Computed values

Sr2Au (Pnnm), (001) face, 4.5 Å thick film; optB88-vdW; density of states N(E) averaged over approximately EF ± 0.2 eV 0.855 states/eV per atom